Simulation summary

Q: What does HSEsol give for tetragonal Ti$_3$FeRh$_2$ in P4/mmm?
A: The density of states within about 0.4 eV of the Fermi level is 0.412 states/eV per atom.

Task: estimate the DFT-PBEsol result for cubic Ir$_3$PtSn$_8$ in Pm-3m.
Answer: shear modulus (Hill average) 39.22 GPa, Young's modulus (Hill average) 106.7 GPa, elastic constant C11 182.7 GPa, elastic constant C12 98.67 GPa, elastic constant C44 37.46 GPa and Poisson's ratio (Hill average) 0.360

Q: What does SevenNet-0 (machine-learned potential) give for CsTaO3 in Pm-3m?
A: The volume is 14 Å³ per atom.

Task: estimate the MS1 result for rhombohedral Pb5SSeTe3 in R3m.
Answer: hole mass (harmonic mean over directions) 0.115 m_e

Q: What does TM give for hexagonal Nb$_2$AuC in P6$_3$/mmc?
A: The volume is 15 Å³ per atom.

Q: What does DFT-PBEsol give for monoclinic BaSrLu$_2$Se$_6$ in Cm?
A: The bulk modulus is 31 GPa.

Q: What does DFT-PBEsol give for trigonal Ba$_2$Zn$_2$O$_2$SeTe in P3m1?
A: The volume is 24 Å³ per atom.

Q: What does DFT-r2SCAN give for rock-salt BaO in Fm-3m (+3% shear strain between [001] and [110])?
A: The computed smallest direct gap is 2.371 eV.
Experimentally, unstrained BaO (NaCl type, Fm-3m) has a smallest direct gap of 3.98 eV (single crystal, 2 K, direct gap at X point).